First-principles data

compound & space group & theory & result \\
\hline
LaMnPdSi2 & I-4m2 & r2SCAN with spin–orbit coupling & magnetocrystalline anisotropy constant -0.36 MJ/m³; E$_{MCA}$ -0.20 meV per magnetic atom; net spin magnetization 0.51 T \\
Tl$_2$PtAs$_2$S$_6$ & P$\bar{3}$ & r2SCAN meta-GGA & r²SCAN energy gap without spin-orbit interaction 0.92 eV \\